{"compound": "BiNi2InO6", "space_group": "No. 146", "method": "r²SCAN+U and HSE06", "ν of the strongest IR band [cm-1]": 428, "intensity of the strongest infrared line [km/mol]": 1621, "total IR intensity [km/mol]": 5710, "wavenumber of the highest-lying longitudinal polar phonon [cm-1]": 617}
{"compound": "Gd(SO4)(OH)", "space_group": "No. 14", "method": "r²SCAN and HSE06", "ν of the strongest IR band [cm-1]": 1152, "intensity of the strongest infrared line [km/mol]": 901, "total IR intensity [km/mol]": 5616, "wavenumber of the highest-lying longitudinal polar phonon [cm-1]": 3679}